First-principles data

Compound & Space group & Case & Theory & Cell volume per atom [A^3/atom] \\
\hline
Si4 Ta5 Ti1 Zr2 & Cmm2, No. 35 & uniaxially strained by -2% along [010] & r2SCAN & 16.5 \\